Computed values

Task: estimate the r2SCAN+rVV10 result for a Fe-for-Al substitution (Fe_Al) in In3AlAs4 (space group P-43m, No. 215) (an ordered alloy).
Answer: minimum Fe–As interatomic distance in charge state 0 2.42 Å, magnitude of the Fe displacement from its lattice site for defect charge 0 0.01 Å, minimum Fe–As interatomic distance in charge state -1 2.43 Å and magnitude of the Fe displacement from its lattice site for defect charge -1 0.00 Å